Simulation summary

1. bare (0001)-oriented cobalt surface, surface Co atom (bonded to 9 Co, and to 2 C of the adsorbate; 0.3 Å above the adsorbate-free surface's top heavy atom) beside the adsorbed product of the step W(CO)5* → W(CO)4* + CO* (earlier: W(CO)6 dissociates at its bond to CO), adsorption density 1.19 nm⁻²: RPBE ΔSCF on r2SCAN+rVV10 geometries (remark: its lab check passed, but had no case like this; its calibration, in a metal, may not carry over; the product may have lower forms; about the mean of a spin-split line) BE(Co 2p3/2) relative to the Fermi edge with single-line experimental calibration 778.65 eV
2. Ru(0001), with a quarter layer of O in hcp hollows (2×2), Co atom (in C12H9Co2O6; bonded to 5 C) of reacted dicobalt hexacarbonyl tert-butylacetylene (split into C12H9Co2O6 (on O and Ru) and H (on Ru)), coverage 0.57 per nm²: PBEsol ΔSCF on r2SCAN+rVV10 geometries (remark: its lab check passed, but had no case like this; its calibration, in a metal, may not carry over; other products may be lower; less sure for a transition metal in a compound) BE(Co 2p3/2) relative to the Fermi edge with single-line experimental calibration 779.17 eV